crystal	symmetry	case	expt.	theory	remark	theoretical lowest direct band-gap energy E_dir [eV]
Ag2PbS2	P-3m1	on the lattice of BaAg2S2	-	HSE06	doubtful: the step to a band edge, which was taken from another method's bands, may not hold here	1.112
rock-salt SrS	-	at 3 GPa	SrS (NaCl type, Fm-3m) at ambient pressure: smallest direct gap 4.83 eV (single crystal, 2 K, direct gap at X point)	GW (G0W0 from PBE)	-	4.428